Simulation summary

Ru(EtCp)2 adsorbed on bare Si0.5Ge0.5(100), with buckled dimers (p(2×2)), adsorbed without dissociation, 0.82/nm² by r2SCAN+rVV10 (remark: partly dissociated, with a bond stretched by over 18%; one random arrangement of the alloy) -> min. d(Ru–Ge), adsorbate Ru to surface Ge 2.54 angstrom, min. d(C–Si), adsorbate C to surface Si 2.01 angstrom, maximum adsorption-induced Ru–C bond length change 0.642 angstrom, maximum adsorption-induced C–C bond length change 0.077 angstrom, maximum adsorption-induced C–H bond length change 0.018 angstrom